DFT results

compound & space group & system & theory & remark & surface formation energy [J/m²] \\
\hline
PdZn5 & Cmmm & (010) surface, 17.3 Å film & PET-MAD-S 1.6 (machine-learned potential) & - & 1.19 \\
(001) Al$_2$Ge$_2$O$_7$ surface & C2/c & 13.7 Å thick layer & DFT-r2SCAN & - & 1.46 \\
(110) Ni$_2$CuAl$_3$ surface & P4/mmm & 6.1 Å thick layer & DFT-HSE06 & doubtful: it includes the strain energy of another functional's geometry & 1.54 \\
(010) TlCdSb surface & Pnma & 4.9 Å thick layer & rMS-RPBEl & doubtful: it includes the strain energy of another functional's geometry & 0.26 \\
Ti2NbIn & Cmcm & (001) surface, 4.7 Å film & DFT-PBEsol & doubtful: the cells may differ in a second way, such as a distortion that only some of them made, so their differences needn't come from the stated change & 1.81 \\
(0001) hexagonal lanthanum bromide surface & - & 11.1 Å thick layer & DFT (LDA) & doubtful: it includes the strain energy of another functional's geometry & 0.47 \\
(11$\bar{2}$0) WSiC$_2$ surface & R3m & 4.6 Å thick layer & DFT-PBEsol & - & 2.16 \\
Sc3Ga & Pm-3m & (311) surface, 7.8 Å film & r2SCAN+SOC & - & 1.37 \\
GaAl2C & P63/mmc & (10-10) surface, 7.9 Å film & DFT-HSE06 & doubtful: it includes the strain energy of another functional's geometry & 1.48 \\
(100) Pd$_7$BiTe$_2$ surface & I4/mmm & 8.7 Å thick layer & DFT-PBEsol & - & 0.51 \\
(010) Au$_2$Al surface & Cmc2$_1$ & 17.7 Å thick layer & r2SCAN+D3(BJ) & - & 1.56 \\
cesium hexafluoroplatinate(IV) (Cs$_2$PtF$_6$) & P$\bar{3}$m1 & (11$\bar{2}$0)-oriented surface, 12.4 Å thick layer & DFT (LDA) & - & 0.47 \\
(110) ordered CoGa$_{0.5}$Al$_{0.5}$ surface & Fm$\bar{3}$m & 10.0 Å thick layer & DFT (LDA) & doubtful: it includes the strain energy of another functional's geometry & 2.22 \\
(110) La$_2$AgCu surface & Pmc2$_1$ & 11.0 Å thick layer & DFT-PBEsol & - & 1.13 \\
CaZn2Sn2 & I4/mmm & (100) surface, 6.7 Å film & PET-OMAD-S (machine-learned potential) & - & 0.60 \\
(001) CaMg$_4$Pd$_2$ surface & P4$_2$/mnm & 11.0 Å thick layer & SCAN+rVV10 & doubtful: it includes the strain energy of another functional's geometry & 1.09 \\
(001) La$_5$P$_4$S surface & I4/mmm & 14.9 Å thick layer & DFT-r2SCAN & - & 0.71 \\
MnBiS2Br & C2/m & (100) surface, 18.7 Å film & PET-OMat-S (machine-learned potential) & not the ground state & 0.30 \\
(110) Ti$_2$Al$_3$ surface & P4/m & 8.9 Å thick layer & PET-OMat-S (machine-learned potential) & - & 2.11 \\
Ca5ZnPb3 & P63/mcm & (11-20) surface, 9.4 Å film & PET-OMAD-S (machine-learned potential) & - & 0.75 \\
(001) LaZrTe$_3$ surface & C2/m & 9.4 Å thick layer & DFT-PBEsol & - & 0.34 \\
(11$\bar{2}$0) RbGeVCl$_6$ surface & P312 & 9.8 Å thick layer & DFT-HSE06 & doubtful: it includes the strain energy of another functional's geometry & 0.09 \\
(11$\bar{2}$0) Ir$_2$CoPt surface & R3m & 4.0 Å thick layer & HISS & doubtful: it includes the strain energy of another functional's geometry & 2.59 \\
(001) ScGaO$_3$ surface & C2/c & 5.3 Å thick layer & HISS & doubtful: it includes the strain energy of another functional's geometry & 1.45 \\